Calculated properties

When a sheet of Y2GeCl2 (R-3m) (1 layer) is calculated with HSE06+D3, the calculated smallest valence-to-conduction band gap at the same k-point is 1.113 eV.